DFT results

At the r2SCAN meta-GGA level, silicon monoselenide (space group Pnma, orthorhombic) shows a bulk modulus of 22 GPa. At the r2SCAN meta-GGA level, the (100) surface of Ba2Nb5O9 (space group P4/mmm) shows a surface energy of 1.33 J/m². At the r2SCAN meta-GGA level, Tm5TaN6 (space group C2/m, monoclinic) shows a formation energy of -1.99 eV per atom. According to HSE06 hybrid DFT, aluminum nitride has a computed least direct gap of 5.62 eV and a density of 3.28 g/cm³. In the lab, it shows a band gap of 6.2 eV (wurtzite, 298 K) and a density of 3.28 g/cm³ (hexagonal).